antifluorite Mg2Ge by r2SCAN => highest principal lattice thermal conductivity (LTC) at 300 K from an r2SCAN phonon BTE calculation 10.11 W/m-K
Sc2CO (space group R-3m) by r2SCAN => magnetic moment per atom 0.00 μB per atom